MgAl2Se4 in P-42m by HSE06 => electron effective mass 0.22 m₀
Tl2K2SeS in P2_1/c, SL with (m, n) = (2, 2) by PBEsol => electron effective mass 0.54 m₀
ordered Si0.5Ge0.5O2 in P222_1, SL with (m, n) = (2, 2) by HSE06 => electron effective mass 0.56 m₀
Sr2CeZrN4 in P2/m, SL with (m, n) = (1, 1) by LDA (remark: doubtful: the gap is so narrow that the bands may be inverted) => electron effective mass 0.31 m₀
CsRbMgCdSb2 in Pm, SL with (m, n) = (2, 2) by PBEsol (remark: doubtful: the gap is so narrow that the bands may be inverted) => electron effective mass 0.24 m₀
In2H2SeS in P1, 1 + 1 superlattice by mBEEF => electron effective mass 0.32 m₀
Ag2ZnGeTe4 in I-4 by r2SCAN => electron effective mass 0.06 m₀
Sr2GaNbO6 in Fm-3m by PBEsol (remark: doubtful) => electron effective mass 1.18 m₀